| Compound | Case | Theory | Remark | Host-core-aligned shift of the valence band maximum (VBM) with doping [eV] | Unfolded spectral weight of the valence band maximum [%] | O contribution to the valence band maximum [%] | CBM energy of the doped crystal relative to the pristine CBM, after alignment at the host cores [eV] | Spectral weight retained by the conduction band edge [%] | O contribution to the conduction band minimum [%] |
|---|---|---|---|---|---|---|---|---|---|
| O-doped Si (Fd-3m, 7.7×10²⁰ cm⁻³, 1.56 at.% substitutional O) | periodically arranged neutral dopants, cell fixed to the undoped r2SCAN one, site point group mm2, spin-orbit interaction omitted | r²SCAN | not checked against measurements | -0.089 | 80 | 1.2 | 0.024 | 83 | 1.2 |